r2SCAN+D4 predicts that the tetradymite-type Bi2TeSe2(0001) surface has a surface formation energy of 0.1 J m-2.
DFT (r2SCAN) predicts that the (100) surface of CaPbF4 (space group P4/mmm) has a surface formation energy of 0.4 J m-2.
r2SCAN+rVV10 predicts that the (010) surface of Ga3AlN4 (space group Pm) has a surface formation energy of 2.4 J m-2.
DFT (r2SCAN) predicts that the Bi2Ti2O7(411) surface (space group Fd-3m, No. 227) (remark: perhaps lowered by a distortion) has a surface formation energy of 1.0 J m-2.
DFT (r2SCAN) gives the Mn4FeGa3(10-10) surface (space group P-31m, No. 162) a surface formation energy of 1.5 J m-2.
DFT (r2SCAN) gives the MgZr4O9(201) surface (space group C2/m, No. 12) (remark: may be polar) a surface formation energy of 1.4 J m-2.
DFT (r2SCAN) gives the ZrNiGa(11-21) surface (space group P-62m, No. 189) (ISPIN = 1) a surface formation energy of 1.9 J m-2.
r2SCAN+rVV10 predicts that the Cu3SiTe4(110) surface (space group I-42m, No. 121) has a surface formation energy of 0.6 J m-2.
DFT (r2SCAN) predicts that the BaMg5Sn2(130) surface (space group Immm, No. 71) has a surface formation energy of 0.7 J m-2.
r2SCAN+rVV10 gives the Zr3Ti2CuBi3(21-30) surface (space group P63/mcm, No. 193) a surface formation energy of 1.4 J m-2.
DFT (r2SCAN) predicts that the Ni7Ir(331) surface (space group Fm-3m, No. 225) has a surface formation energy of 2.4 J m-2.
DFT (r2SCAN) predicts that the (111) surface of Cr3FeAs4 (space group P2/m) has a surface formation energy of 1.2 J m-2.